r2SCAN ΔSCF on r2SCAN+rVV10 geometries gives a Sn atom (bonded to 4 Cl) of intact adsorbed SnCl4 on bare TiN(100) (coverage 0.86 per nm²) (remark: its lab check passed, but had no case like this; its calibration, in a metal, may not carry over) a Sn 3d5/2 binding energy (referenced to the Fermi level, calibrated to one measured line) of 487.01 eV.
PBEsol ΔSCF on r2SCAN+rVV10 geometries gives a Sn atom (in C3H9O3Sn; bonded to 3 O, and to 2 O of the surface) of the adsorbed product of the step O-H* + Sn(OMe)4 → O-Sn(OMe)3* + MeOH on hydroxylated (0001) slab of wurtzite ZnO (bridging OH: 5.6 nm⁻²) (at a coverage of 0.92/nm²) (remark: its lab check passed, but had no case like this; the slab has an unscreened polarization field; the slab's own field lowers the top's lines by roughly 0.2 eV against the substrate's; its calibration, in a metal, may not carry over; the product may have lower forms) a Sn 3d5/2 BE (vs. E<sub>vac</sub> of the adsorbate-free surface, one-point calibration to experiment) of 489.43 eV.